DFT results

r2SCAN+D3(BJ) predicts that C12H24N2S2 (space group P-1) has a CBM effective mass of 3.42 m_e. PBEsol gives CdSnZn2Te4 (space group C2/m) an E_f of -0.23 eV/atom. BLYP gives Sc₄AgNi₂Mg (space group R3̄m, No. 166) a near-Fermi-level density of states (DOS, window half-width ≈ 0.2 eV) of 0.833 states/eV per atom. r²SCAN predicts that Ti3Ru4Sb (space group R-3m) (on the lattice of Sc3Ru4Sb) has a computed band gap of 0.00 eV.